First-principles data

compound & space group & method & C44 [GPa] & C55 [GPa] & C66 [GPa] & C15 [GPa] & C25 [GPa] & C35 [GPa] \\
\hline
WO(P2O7) & C2/m & r2SCAN+rVV10 & 73.2 & 42.7 & 25.0 & -14.6 & -23.3 & -47.5 \\